Sn2ZnCdO6 (space group R3, rhombohedral), R3 ordering, 54% unlike pairs
functional: PBEsol
elastic modulus C33: 149.5 GPa
elastic modulus C44: 37.76 GPa
maximum zone-centre vibrational frequency of the computational cell: 654.6 cm^-1
energy relative to the R3 ordering with 46% unlike pairs: 39.91 meV/atom

InScN2 (space group R-3m, rhombohedral), at p = 4 GPa
functional: PBE
a-axis lattice constant: 3.260 Å
unit-cell edge length c: 15.63 Å
theoretical density: 6.503 g/cm3
average nearest-neighbor distance: 2.270 Å
distance from scandium to the closest atom in its first coordination shell: 2.249 Å
longest Sc bond length in the first coordination shell: 2.249 Å

Zr2TiGe (space group R-3m, rhombohedral)
functional: SevenNet-l3i5 (machine-learned potential)
remark: not the ground state
average volume per atom: 20 Å³ per atom

MoWN2 (space group P-3m1, trigonal), under uniaxial strain of -4.5% in the [1-100] direction, other dimensions fixed
functional: PBE
average DOS within approximately ±0.2 eV of the Fermi level: 0.452 states/eV per atom
Fermi velocity averaged over the Fermi surface: 7.218 10⁵ m/s
elastic strain energy: 42.90 meV/atom
uniaxial stress (+ tensile, − compressive): -31.24 GPa